Computed values

polycrystalline bcc W interconnect line with a 1 nm nonconducting liner, trench twice as deep as wide, 295 K, diffuse walls, no grain boundaries by PBEsol + a Boltzmann-Landauer line model (remark: not checked against measurements; some of the line model's inputs missed their lab checks) => resistance per length (12 nm wide trench) 459 Ω/μm
polycrystalline CsCl-type IrAl interconnect line with 0.5 nm of nonconducting liner, trench depth = 2 × width, 295 K, diffuse wall scattering, grains as long as the line is wide by r2SCAN + a Boltzmann-Landauer line model (remark: not checked against measurements; some of the line model's inputs missed their lab checks; the functionals differ widely on the bulk resistivity; the grain boundaries' resistance may not be converged) => resistance per length (8 nm wide trench) 13800 Ω/μm, resistance per length (10 nm wide trench) 6740 Ω/μm, resistance per length (15 nm wide trench) 1890 Ω/μm, resistance per length (20 nm wide trench) 784 Ω/μm, resistance per length (50 nm wide trench) 51.9 Ω/μm
polycrystalline face-centred cubic Ag wire with a 1-nm nonconductive liner, trench twice as deep as wide, 295 K, diffuse walls, grain length three times the conductor's width by LAK + a Boltzmann-Landauer line model (remark: not checked against measurements; some of the line model's inputs missed their lab checks; the grain boundaries' resistance may not be converged; the grain boundaries' resistance may depend on the cell) => resistance per length (12 nm wide trench) 384 Ω/μm
polycrystalline bcc Mo interconnect line with a 1 nm nonconducting liner, trench twice as deep as wide, 295 K, diffuse walls, grain length a third of the conductor's width by LAK + a Boltzmann-Landauer line model (remark: not checked against measurements; some of the line model's inputs missed their lab checks; the grain boundaries' resistance may not be converged) => resistance per length (12 nm wide trench) 1770 Ω/μm
a polycrystalline C54 TiSi2 interconnect line with a 1 nm nonconducting liner, trench twice as deep as wide, 295 K, diffuse walls, grains as long as the conductor is wide by LAK + a Boltzmann-Landauer line model (remark: not checked against measurements; some of the line model's inputs missed their lab checks) => resistance per length (8 nm wide trench) 6470 Ω/μm, resistance per length (10 nm wide trench) 3060 Ω/μm, resistance per length (15 nm wide trench) 864 Ω/μm, resistance per length (20 nm wide trench) 376 Ω/μm, resistance per length (50 nm wide trench) 34.2 Ω/μm, resistance per length (12 nm wide trench) 1710 Ω/μm
polycrystalline θ-CuAl2 interconnect line with a 1 nm nonconducting liner, trench depth = 2 × width, 295 K, diffuse wall scattering, grains as long as the line is wide by r2SCAN + a Boltzmann-Landauer line model (remark: not checked against measurements; some of the line model's inputs missed their lab checks; the grain boundaries' resistance may not be converged) => resistance per length (8 nm wide trench) 3280 Ω/μm, resistance per length (10 nm wide trench) 1550 Ω/μm, resistance per length (15 nm wide trench) 442 Ω/μm, resistance per length (20 nm wide trench) 193 Ω/μm, resistance per length (50 nm wide trench) 17.7 Ω/μm, resistance per length (12 nm wide trench) 871 Ω/μm
polycrystalline CsCl-type RuAl interconnect line with 2 nm of nonconducting liner, trench depth = 2 × width, 295 K, diffuse wall scattering, grains as long as the line is wide by r2SCAN + a Boltzmann-Landauer line model (remark: not checked against measurements; some of the line model's inputs missed their lab checks; the grain boundaries' resistance may not be converged; a grain boundary is taken without spin, though a magnetic state lies lower; another form of a grain boundary would change it) => resistance per length (10 nm wide trench) 3500 Ω/μm, resistance per length (15 nm wide trench) 770 Ω/μm, resistance per length (20 nm wide trench) 302 Ω/μm, resistance per length (50 nm wide trench) 23.8 Ω/μm
polycrystalline C11b WSi2 interconnect line with a 1 nm nonconducting liner, trench twice as deep as wide, 295 K, diffuse walls, grain length three times the conductor's width by PBEsol + a Boltzmann-Landauer line model (remark: not checked against measurements; some of the line model's inputs missed their lab checks; the grain boundaries' resistance may depend on the cell; the grain boundaries' resistance may not be converged; another form of a grain boundary would change it) => resistance per length (12 nm wide trench) 4440 Ω/μm